DFT results

A sheet of Hf3Se5S was studied in GGA-PBE, where its valence band maximum below the vacuum level equals 5.67 eV. The (010) surface of YNiC2 (Amm2) (9.0 Å film) was studied in GGA-PBEsol, where its specific surface energy equals 2.41 J m-2.